According to r²SCAN+D3(BJ), Cs2NaInBr5Cl in #107 has a volume of 33.2 Å3/atom.
At the DFT-HSE06 level, ordered Sn0.25Si0.75O2 in #81 shows a volume of 16.6 Å3/atom.
According to HISS, ordered Na2AuP0.5Sb0.5 in #38 has a volume of 24.0 Å3/atom.
At the optB86b-vdW level, SrCa2TeSe2 in Cm (remark: doubtful: it includes the strain energy of another functional's geometry) shows a mixing energy relative to SrCa2Te3 and SrCa2Se3 in the P-3m1 structure of 22.86 meV atom⁻¹.
According to DFT-r2SCAN, Li2Zn2AsP in Cm (+2.4% uniaxial strain along [100]) has a lattice constant a of 15.34 Å, a lattice parameter b of 4.052 Å, a cell length c of 7.062 Å, a density ρ of 4.328 g/cm3, an avg. NN distance rNN of 2.493 Å and a minimum first-shell coordination distance d_min of Zn of 2.417 Å.
According to r²SCAN+SOC, CuHg2AlTe4 in I-42m (remark: doubtful: the gap is so narrow that the bands may be inverted) has a conduction-band effective mass of 0.04 m₀.
At the rev-vdW-DF2 level, B3N2Sb in #155 shows a volume of 14.6 Å3/atom.
According to HISS, V3Mo3Al2C4 in #164 (cell parameters taken from Ta3Mo3Al2C4) has a density of states N(E) averaged over approximately EF ± 0.4 eV of 0.531 states/eV per atom.